Calculations on Te_Bi in BiSb3Te6 [Cm, #8] with r²SCAN+rVV10 with HSE06 band edges yield an ε(+/0) − E_v of 0.42 eV and an E_c − ε(+/0) of 0.10 eV.
Calculations on Li_Mg in ordered Mg0.125Zn0.875O [P3m1, #156] with r²SCAN with HSE06 band edges (remark: further charges may be stable) yield an ε(0/-) − E_v of 0.57 eV and an E_c − ε(0/-) of 2.24 eV.
Calculations on Zr on Ga's site in zinc-blende GaAs [F-43m] with DD-RSH-CAM yield an ε(+/0) − E_v of 1.17 eV and an E_c − ε(+/0) of 0.35 eV.
Calculations on F on Te's site in SiAsTe3 [R-3] with DFT-HSE06 yield an ε(+/-) − E_v of 0.57 eV and an E_c − ε(+/-) of 0.45 eV.
With r²SCAN with HSE06 band edges, we obtain for Cu_Ca in CaCuN [P4_2/mmc, #131] an ε(0/-) − E_v of 0.08 eV and an E_c − ε(0/-) of 1.31 eV.
With DFT-r2SCAN, we obtain for the F_O–Vac_Hf pair in HfO2 [Pca2_1, #29] (remark: the host may rearrange around F_O–v_Hf(0); F_O–v_Hf can rearrange into a lower defect) an ε(0/-) − E_v of 0.94 eV.
With r²SCAN with HSE06 band edges, we obtain for H_i in ordered CuGa0.5Al0.5Se2 [I-42m, #121] an ε(+/-) − E_v of 0.77 eV and an E_c − ε(+/-) of 0.59 eV.
With DFT-HSE06, we obtain for Mg_Ga in SrGa2O4 [P2_1/c, #14] (Wyckoff position 4e at (0.4, 0.63, 0.59)) (remark: further charges may be stable) an ε(+/-) − E_v of 1.14 eV and an E_c − ε(+/-) of 3.43 eV.
With r²SCAN with HSE06 band edges, we obtain for Sc on Bi's site in BiScO4 [Cmmm] an ε(-/2-) − E_v of 1.12 eV and an E_c − ε(-/2-) of 0.63 eV.
Calculations on O_As in wurtzite AlAs with r²SCAN with HSE06 band edges yield an ε(+/0) − E_v of 1.31 eV, an E_c − ε(+/0) of 1.09 eV, an ε(0/-) − E_v of 1.41 eV and an E_c − ε(0/-) of 0.98 eV.
Calculations on Pd-site Sm in orthorhombic MgPd$_2$PtO$_6$ [Cmmm] with r²SCAN with HSE06 band edges (remark: 4f levels left out) yield an ε(0/-) − E_v of 0.01 eV and an E_c − ε(0/-) of 0.48 eV.
Calculations on Al_C in Y4C7 [P2_1/c, #14] (2a site at (0, 0, 0)) with DFT-HSE06 yield an ε(3+/2+) − E_v of 0.30 eV, an E_c − ε(3+/2+) of 0.02 eV, an ε(2+/+) − E_v of 0.32 eV, an E_c − ε(2+/+) of 0.00 eV, an ε(+/0) − E_v of 0.32 eV and an E_c − ε(+/0) of 0.00 eV.
With DFT-r2SCAN, we obtain for the F_O–Sn_Zn pair in zincite (ZnO) an ε(3+/+) − E_v of 0.47 eV.
Calculations on F_O in Cd2P6O17 [P2_1/c, #14] (Wyckoff position 4e at (0.27, 0.01, 0.34)) with DD-RSH-CAM (remark: By its imaginary polar vibration the perfect crystal would distort at 0 K, and these numbers are for the undistorted form) yield an ε(+/-) − E_v of 6.52 eV and an E_c − ε(+/-) of 3.04 eV.
With PBE0, we obtain for O on N's site next to a vacancy of N in BN [F-43m] (remark: O_N–v_N can rearrange into a lower defect) an ε(2+/0) − E_v of 3.41 eV.
With DFT-HSE06, we obtain for N_S in laurite (RuS2) an ε(+/0) − E_v of 0.52 eV, an E_c − ε(+/0) of 1.21 eV, an ε(0/-) − E_v of 0.85 eV and an E_c − ε(0/-) of 0.88 eV.
Calculations on Vac_O in Mg2SiO4 [Cmc2_1, #36] (4a site at (0, 0.29, 0.64)) with r²SCAN with HSE06 band edges (remark: further charges may be stable) yield an ε(2+/+) − E_v of 3.79 eV, an E_c − ε(2+/+) of 2.96 eV, an ε(+/0) − E_v of 4.06 eV and an E_c − ε(+/0) of 2.68 eV.
With r²SCAN+rVV10 with HSE06 band edges, we obtain for Ba_Cs in hexagonal CsCdBr3 an ε(+/0) − E_v of 3.21 eV and an E_c − ε(+/0) of 0.91 eV.
With DD-RSH-CAM, we obtain for F_Se in SiSeS [C2/m, #12] an ε(+/0) − E_v of 2.13 eV, an E_c − ε(+/0) of 1.86 eV, an ε(0/-) − E_v of 3.03 eV and an E_c − ε(0/-) of 0.96 eV.
With DD-RSH-CAM, we obtain for N_i in Y2(CN2)3 [C2/m, #12] (remark: further charges may be stable) an ε(2+/+) − E_v of 1.04 eV, an E_c − ε(2+/+) of 3.49 eV, an ε(+/0) − E_v of 1.91 eV, an E_c − ε(+/0) of 2.63 eV, an ε(0/-) − E_v of 2.84 eV and an E_c − ε(0/-) of 1.70 eV.
With DD-RSH-CAM, we obtain for Mo_i in B-Ta2O5 an ε(6+/5+) − E_v of 2.19 eV, an E_c − ε(6+/5+) of 3.51 eV, an ε(3+/+) − E_v of 4.22 eV, an E_c − ε(3+/+) of 1.49 eV, an ε(+/0) − E_v of 4.48 eV and an E_c − ε(+/0) of 1.23 eV.
With DD-RSH-CAM, we obtain for Nb_Mo in Y2Mo3O12 [P-42_1m, #113] (Wyckoff position 4e at (0.21, 0.71, 0.64)) an ε(0/-) − E_v of 2.82 eV and an E_c − ε(0/-) of 4.23 eV.
With DFT-HSE06, we obtain for Vac_O in CaHfTi2O7 [P-1, #2] (2i position, fractional coordinates 0.07, 0.22, 0.79) (remark: further charges may be stable) an ε(2+/+) − E_v of 3.92 eV, an E_c − ε(2+/+) of 0.71 eV, an ε(+/0) − E_v of 4.46 eV and an E_c − ε(+/0) of 0.17 eV.
Calculations on interstitial H in Li2PdO2 [Immm] with DFT-HSE06 yield an ε(+/0) − E_v of 1.90 eV, an E_c − ε(+/0) of 1.30 eV, an ε(0/-) − E_v of 2.44 eV and an E_c − ε(0/-) of 0.76 eV.
Calculations on Ta_Co in Sr2CoTaO6 [Fm-3m, #225] with DFT-HSE06 yield an ε(2+/+) − E_v of 3.05 eV and an E_c − ε(2+/+) of 0.93 eV.
With DFT-HSE06, we obtain for I on Se's site in Ga2SbSe4 [P4/nnc] an ε(+/3-) − E_v of 1.79 eV and an E_c − ε(+/3-) of 0.69 eV.
With DFT-HSE06, we obtain for S_O in Y2OS2 [P2_1/c, #14] an ε(2+/0) − E_v of 0.74 eV and an E_c − ε(2+/0) of 2.84 eV.
With r²SCAN with HSE06 band edges, we obtain for H_i in SiP2O7 [P6_3/m, #176] an ε(+/-) − E_v of 4.68 eV and an E_c − ε(+/-) of 3.51 eV.
Calculations on Al_Zn in Cu6Zn3Sn3Se4S8 [Cm, #8] (2a site at (0.18, 0, 0.84)) with DD-RSH-CAM yield an ε(+/0) − E_v of 1.21 eV and an E_c − ε(+/0) of 0.01 eV.
Calculations on Vac_Zn in Zn2GaO2N [Cmc2_1, #36] with r²SCAN with HSE06 band edges yield an ε(-/2-) − E_v of 2.37 eV and an E_c − ε(-/2-) of 0.27 eV.
With r²SCAN+rVV10 with HSE06 band edges, we obtain for F on Te's site in MgCd4Te5 [I-4m2] (site 4f at 0 0.5 0.05) an ε(+/-) − E_v of 1.34 eV and an E_c − ε(+/-) of 0.52 eV.
With r²SCAN+rVV10 with HSE06 band edges, we obtain for H_i in TlGeS2 [Pnma, #62] an ε(+/-) − E_v of 1.55 eV and an E_c − ε(+/-) of 0.56 eV.